Computed values

r2SCAN ΔSCF on HSE06 geometries predicts that a Hf atom (bonded to 5 O at 2.03 to 2.37 Å and 1 N at 2.12 Å; bonded to the added N; 0.5 Å into the amorphous HfO2 from the interface) at an O vacancy with added N (charge -1; at the interface) in a stack of amorphous HfO2 on amorphous In2O3 (remark: atoms' shifts narrowly missed their lab check; one small model of the interface; the frozen core made Hf's shifts 21% too large in test molecules) has a ΔE_B(Hf 4f) referenced to the average line position inside the a-HfO2 layer without the defect of -0.74 eV.
PBEsol ΔSCF on HSE06 geometries predicts that a Hf atom (bonded to 6 O at 1.92 to 2.24 Å; 2.4 Å from the defect's centre; 2.3 Å into the amorphous HfO2 from the SiO2/HfO2 interface nearest the channel's upper face) at an O vacancy (charge +2; 1.1 Å into the amorphous HfO2 from the SiO2/HfO2 interface nearest the channel's upper face) in a stack of HfO2/SiO2 bilayer on (001) silicon (remark: atoms' shifts narrowly missed their lab check; one small model of the interface; includes a wider rearrangement of the stack; without the defect, a final state kept from drawing electrons into an empty level; a final state kept from drawing electrons into an empty level; the frozen core made Hf's shifts 21% too large in test molecules) has a ΔBE (Hf 4f, same atom, with defect minus without) of 0.40 eV, a Hf 4f ΔBE, initial-state part (with defect minus without, same atom) of 0.38 eV and a final-state component of the Hf 4f CLS vs. the same atom in the defect-free cell of 0.02 eV.
PBEsol ΔSCF on HSE06 geometries predicts that a Hf atom (bonded to 6 O at 2.00 to 2.33 Å; 2.2 Å from the defect's centre; at the interface) at an O vacancy (charge +2; 0.1 Å into the amorphous HfO2 from the interface) in a stack of amorphous HfO2 on amorphous In3GaZn2O8 (remark: atoms' shifts narrowly missed their lab check; one small model of the interface; includes a wider rearrangement of the stack; atoms move off their sites; the frozen core made Hf's shifts 21% too large in test molecules) has a ΔBE (Hf 4f, same atom, with defect minus without) of 0.39 eV, a Hf 4f ΔBE, initial-state part (with defect minus without, same atom) of 0.35 eV and a final-state component of the Hf 4f CLS vs. the same atom in the defect-free cell of 0.04 eV.
HSE06 ΔSCF on r2SCAN geometries gives the Hf-Al pair (Hf_La–Al_La) in hexagonal La2O3 in P-3m1 (charge +1, atom: Hf with 6 O at 2.10 to 2.19 Å, part of the defect) (remark: such values missed their lab check, which had only other elements; the frozen core may make Hf's shifts 10 to 20% too large) a Hf 4f core-level binding energy shift relative to substitutional Hf on the La site in charge state +1 of 0.03 eV.
r2SCAN ΔSCF gives the P-Hf pair (P_Si–Hf_Si) in beta-Si3N4 (charge -1, atom: Hf with 5 N at 2.01 to 2.30 Å, part of the defect) (remark: such values missed their lab check, which had only other elements; the frozen core may make Hf's shifts 10 to 20% too large) a Hf 4f core-level binding energy shift relative to substitutional Hf on the Si site in charge state 0 of -0.12 eV, an initial-state component of the Hf 4f XPS chemical shift, referenced to hafnium substituting for silicon in the 0 charge state of 0.00 eV and a final-state relaxation contribution to the Hf 4f BE shift (reference: Hf on the Si sublattice at charge 0) of -0.12 eV.
PBEsol ΔSCF on r2SCAN geometries predicts that the O-Hf pair (O_i–Hf_Zr) in monoclinic ZrO2 in P21/c (charge +2, atom: Hf with 7 O at 2.03 to 2.27 Å, part of the defect) (remark: such values missed their lab check, which had only other elements; the frozen core may make Hf's shifts 10 to 20% too large) has a Hf 4f core-level binding energy shift relative to substitutional Hf on the Zr site in charge state 0 of 0.52 eV.
PBEsol ΔSCF on HSE06 geometries gives a Hf atom (bonded to 6 O at 1.97 to 2.19 Å; 2.7 Å from the defect's centre; 1.7 Å into the monoclinic HfO2 from the interface) at interstitial H (charge +1; 0.2 Å into the monoclinic HfO2 from the interface) in a stack of m-HfO2(001)/a-SiO2 heterostructure (remark: atoms' shifts narrowly missed their lab check; one small model of the interface; the frozen core made Hf's shifts 21% too large in test molecules) a Hf 4f XPS peak shift on the binding-energy scale, measured from the mean position inside the defect-free monoclinic-phase HfO2 of 0.41 eV, a frozen-orbital (initial-state) contribution to the Hf 4f BE shift relative to the mean line of the defect-free monoclinic HfO2 interior of 0.24 eV and a Hf 4f core-level shift due to final-state effects, taking as reference the mean line inside the defect-free monoclinic HfO2 layer of 0.17 eV.